Simulation summary

Q: What does HSE06 hybrid DFT give for cubic ZnTiF6 (Fm-3m)?
A: The volume is 15 Å³/atom.

Q: What does HSE06 hybrid DFT give for orthorhombic Ir2NiCuAl6 (Amm2) (remark: doubtful: it includes the strain energy of another functional's geometry)?
A: The formation energy is -0.7 eV/atom.

Task: estimate the HISS result for UMn2Ge2 (I4/mmm) (+3.6% biaxial strain in the (001) plane, other dimensions held).
Answer: density of states within about 0.2 eV of the Fermi level 0.259 states/eV per atom, spin polarisation near the Fermi level -4.21 % and largest spin moment on one atom 4.293 μB

Q: What does WC give for rhombohedral ScAlO3 (R-3c)?
A: The hole mass (harmonic mean over directions) is 0.915 m_e.

Q: What does DFT (PBEsol) give for orthorhombic NiPd4In (Cmmm) (at a pressure of 3 GPa)?
A: The volume is 14 Å³/atom.

Q: What does rev-vdW-DF2+SOC give for Ce2PdPt5Al4 (Cmmm)?
A: The largest spin moment on one atom is 0.589 μB and the largest orbital moment on one atom, in size is 0.732 μB.

Task: estimate the DFT (PBEsol) result for Mg2SiGeO6 (P1) (-1.5% uniaxial strain along [001]) (remark: doubtful: it relaxed to a cell whose proportions differ from the given one's by over 8%).
Answer: volume 11 Å³/atom

Q: What does r2SCAN meta-GGA give for MnFe2Pt2Pd5 (P4mm) (-2.4% biaxial strain in the (001) plane)?
A: The density of states within about 0.2 eV of the Fermi level is 0.780 states/eV per atom, the spin polarisation near the Fermi level is -40.49 % and the largest spin moment on one atom is 3.961 μB.